Y5As2Se [Pnma] was studied in r2SCAN+rVV10, where its elongation of the Wulff shape equals 1.07, its flatness of the equilibrium crystal habit equals 1.1, its proportion of the equilibrium particle surface occupied by the dominant facet type equals 37 %, its area-averaged γ of the equilibrium crystal shape (ECS) equals 1.069 J/m², its E_f of a 5 nm nanoparticle equals -1.114 eV per atom and its ECS sphericity equals 0.94. Within r2SCAN+rVV10, YbRhSn intermetallic [P-62m] is found to have an elongation of the Wulff shape of 1, a flatness of the equilibrium crystal habit of 1.05, a proportion of the equilibrium particle surface occupied by the dominant facet type of 55 %, an area-averaged γ of the equilibrium crystal shape (ECS) of 1.376 J/m², an E_f of a 5 nm nanoparticle of -0.621 eV per atom and an ECS sphericity of 0.96. Within r2SCAN+rVV10, hexagonal BiPO4 [P3121] is found to have an elongation of the Wulff shape of 1.16, a flatness of the equilibrium crystal habit of 1, a proportion of the equilibrium particle surface occupied by the dominant facet type of 51 %, an area-averaged γ of the equilibrium crystal shape (ECS) of 0.71 J/m², an E_f of a 5 nm nanoparticle of -2.030 eV per atom and an ECS sphericity of 0.92. Within r2SCAN, Ti3Sn7O20 (titanium tin oxide) [Cmmm] is found to have an elongation of the Wulff shape of 1.34, a flatness of the equilibrium crystal habit of 1.061, a proportion of the equilibrium particle surface occupied by the dominant facet type of 37 %, an area-averaged γ of the equilibrium crystal shape (ECS) of 1.27 J/m², an E_f of a 5 nm nanoparticle of -2.154 eV per atom and an ECS sphericity of 0.90. Ta6S (tantalum sulfide) [P-1] was studied in r2SCAN+rVV10, where its elongation of the Wulff shape equals 1.07, its flatness of the equilibrium crystal habit equals 1.092, its proportion of the equilibrium particle surface occupied by the dominant facet type equals 20 %, its area-averaged γ of the equilibrium crystal shape (ECS) equals 2.57 J/m², its E_f of a 5 nm nanoparticle equals 0.019 eV per atom and its ECS sphericity equals 0.95. Sr2CeMnO6 (strontium cerium manganese oxide) [P2_1/c] was studied in r2SCAN, where its elongation of the Wulff shape equals 1.01, its flatness of the equilibrium crystal habit equals 1.01, its proportion of the equilibrium particle surface occupied by the dominant facet type equals 23 %, its area-averaged γ of the equilibrium crystal shape (ECS) equals 1.07 J/m², its E_f of a 5 nm nanoparticle equals -2.893 eV per atom and its ECS sphericity equals 0.94. Within r2SCAN, ThSc2Fe9 intermetallic [R-3m] is found to have an elongation of the Wulff shape of 1.007, a flatness of the equilibrium crystal habit of 1, a proportion of the equilibrium particle surface occupied by the dominant facet type of 29 %, an area-averaged γ of the equilibrium crystal shape (ECS) of 2.01 J/m², an E_f of a 5 nm nanoparticle of 0.150 eV per atom and an ECS sphericity of 0.98. Within r2SCAN, Y5Te7 (yttrium telluride) [C2/m] is found to have an elongation of the Wulff shape of 1.01, a flatness of the equilibrium crystal habit of 1.157, a proportion of the equilibrium particle surface occupied by the dominant facet type of 57 %, an area-averaged γ of the equilibrium crystal shape (ECS) of 0.42 J/m², an E_f of a 5 nm nanoparticle of -1.525 eV per atom and an ECS sphericity of 0.84. Zn8TeSe7 [F-43m] was studied in r2SCAN+rVV10, where its elongation of the Wulff shape equals 1, its flatness of the equilibrium crystal habit equals 1, its proportion of the equilibrium particle surface occupied by the dominant facet type equals 98 %, its area-averaged γ of the equilibrium crystal shape (ECS) equals 0.52 J/m², its E_f of a 5 nm nanoparticle equals -0.679 eV per atom and its ECS sphericity equals 0.91. Within r2SCAN, LiRhCu2 [Cmmm] is found to have an elongation of the Wulff shape of 1.02, a flatness of the equilibrium crystal habit of 1.1, a proportion of the equilibrium particle surface occupied by the dominant facet type of 34 %, an area-averaged γ of the equilibrium crystal shape (ECS) of 1.529 J/m², an E_f of a 5 nm nanoparticle of 0.071 eV per atom and an ECS sphericity of 0.94. Y10C3Sb4 [I4/mmm] was studied in r2SCAN, where its elongation of the Wulff shape equals 1, its flatness of the equilibrium crystal habit equals 1.45, its proportion of the equilibrium particle surface occupied by the dominant facet type equals 41 %, its area-averaged γ of the equilibrium crystal shape (ECS) equals 0.747 J/m², its E_f of a 5 nm nanoparticle equals -0.699 eV per atom and its ECS sphericity equals 0.84. Within r2SCAN+rVV10, CsNa5Te3 (cesium sodium telluride) [Cmcm] is found to have an elongation of the Wulff shape of 1.03, a flatness of the equilibrium crystal habit of 1.281, a proportion of the equilibrium particle surface occupied by the dominant facet type of 33 %, an area-averaged γ of the equilibrium crystal shape (ECS) of 0.34 J/m², an E_f of a 5 nm nanoparticle of -1.029 eV per atom and an ECS sphericity of 0.91. Within r2SCAN+rVV10, AgZn2AlSe4 (silver zinc aluminum selenide) [I-42m] is found to have an elongation of the Wulff shape of 1, a flatness of the equilibrium crystal habit of 1.01, a proportion of the equilibrium particle surface occupied by the dominant facet type of 47 %, an area-averaged γ of the equilibrium crystal shape (ECS) of 0.555 J/m², an E_f of a 5 nm nanoparticle of -0.655 eV per atom and an ECS sphericity of 0.93. Sc4SbTe3 [I4/mmm] was studied in r2SCAN, where its elongation of the Wulff shape equals 1, its flatness of the equilibrium crystal habit equals 1.134, its proportion of the equilibrium particle surface occupied by the dominant facet type equals 64 %, its area-averaged γ of the equilibrium crystal shape (ECS) equals 0.44 J/m² and its E_f of a 5 nm nanoparticle equals -1.151 eV per atom. Within r2SCAN+rVV10, ZnIn2Te4 [I-4] is found to have an elongation of the Wulff shape of 1.06, a flatness of the equilibrium crystal habit of 1, a proportion of the equilibrium particle surface occupied by the dominant facet type of 45 %, an area-averaged γ of the equilibrium crystal shape (ECS) of 0.50 J/m², an E_f of a 5 nm nanoparticle of -0.340 eV per atom and an ECS sphericity of 0.95. Ca4CN4 [Pnma] was studied in r2SCAN+rVV10, where its elongation of the Wulff shape equals 1.048, its flatness of the equilibrium crystal habit equals 1.04, its proportion of the equilibrium particle surface occupied by the dominant facet type equals 32 %, its area-averaged γ of the equilibrium crystal shape (ECS) equals 0.98 J/m², its E_f of a 5 nm nanoparticle equals -0.933 eV per atom and its ECS sphericity equals 0.91. Within r2SCAN+rVV10, SrErF5 (strontium erbium fluoride) [C2/c] is found to have an elongation of the Wulff shape of 1.12, a flatness of the equilibrium crystal habit of 1.12, a proportion of the equilibrium particle surface occupied by the dominant facet type of 22 %, an area-averaged γ of the equilibrium crystal shape (ECS) of 0.80 J/m², an E_f of a 5 nm nanoparticle of -4.397 eV per atom and an ECS sphericity of 0.93. AlB2-type VB2 [P6/mmm] was studied in r2SCAN, where its elongation of the Wulff shape equals 1, its flatness of the equilibrium crystal habit equals 1.11, its area-averaged γ of the equilibrium crystal shape (ECS) equals 2.15 J/m², its E_f of a 5 nm nanoparticle equals -0.632 eV per atom and its ECS sphericity equals 0.88. Within r2SCAN, CaMgS2 (calcium magnesium sulfide) [R-3m] is found to have an elongation of the Wulff shape of 1, a flatness of the equilibrium crystal habit of 1, a proportion of the equilibrium particle surface occupied by the dominant facet type of 100 %, an area-averaged γ of the equilibrium crystal shape (ECS) of 0.48 J/m² and an ECS sphericity of 0.81. corundum-type Nb2Mg4O9 was studied in r2SCAN, where its elongation of the Wulff shape equals 1, its flatness of the equilibrium crystal habit equals 1.128, its proportion of the equilibrium particle surface occupied by the dominant facet type equals 36 %, its area-averaged γ of the equilibrium crystal shape (ECS) equals 1.28 J/m², its E_f of a 5 nm nanoparticle equals -2.891 eV per atom and its ECS sphericity equals 0.94. Sc2BiS (scandium bismuth sulfide) [R-3m] was studied in r2SCAN+rVV10, where its elongation of the Wulff shape equals 1.05, its flatness of the equilibrium crystal habit equals 1, its proportion of the equilibrium particle surface occupied by the dominant facet type equals 100 %, its area-averaged γ of the equilibrium crystal shape (ECS) equals 0.624 J/m² and its E_f of a 5 nm nanoparticle equals -1.300 eV per atom. Within r2SCAN, GeSi7O16 [P3_121] (remark: with most of the surface rearranged) is found to have an elongation of the Wulff shape of 1, a flatness of the equilibrium crystal habit of 1.11, a proportion of the equilibrium particle surface occupied by the dominant facet type of 99 %, an area-averaged γ of the equilibrium crystal shape (ECS) of 1.32 J/m², an E_f of a 5 nm nanoparticle of -2.703 eV per atom and an ECS sphericity of 0.81. Within r2SCAN+rVV10, Ta2PdS5 (tantalum palladium sulfide) [Cmcm] is found to have an elongation of the Wulff shape of 1.33, a flatness of the equilibrium crystal habit of 3.52, a proportion of the equilibrium particle surface occupied by the dominant facet type of 60 %, an area-averaged γ of the equilibrium crystal shape (ECS) of 0.35 J/m², an E_f of a 5 nm nanoparticle of -0.895 eV per atom and an ECS sphericity of 0.68. CaCu3Co4O12 (calcium copper cobalt oxide) [Im-3] was studied in r2SCAN, where its elongation of the Wulff shape equals 1, its flatness of the equilibrium crystal habit equals 1, its area-averaged γ of the equilibrium crystal shape (ECS) equals 1.229 J/m² and its E_f of a 5 nm nanoparticle equals -1.179 eV per atom.